Task: estimate the r2SCAN result for the (102) surface of ScNi4P3 (P4/mmm) (no spin).
Answer: work function φ 4.32 eV

Task: estimate the r2SCAN result for the BiPd2Ca2(130) surface (Fdd2).
Answer: work function φ 3.39 eV

Q: What does r2SCAN give for the Pd4Gd3(41-50) surface (R-3)?
A: The work function φ is 3.26 eV.

Task: estimate the r2SCAN result for the AlTa4C3 MAX phase(10-12) surface.
Answer: work function φ 3.80 eV

Q: What does r2SCAN give for the (001) surface of Ti5O2 (C2/c)?
A: The work function φ is 3.04 eV.

Task: estimate the r2SCAN result for the YSiH(021) surface (Cmcm).
Answer: work function φ 4.33 eV

Q: What does r2SCAN give for the Ga2Pd2Sr(201) surface (P4/nmm)?
A: The work function φ is 3.41 eV.

Q: What does r2SCAN give for the Al2AgPr(01-15) surface (R-3m)?
A: The work function φ is 3.38 eV.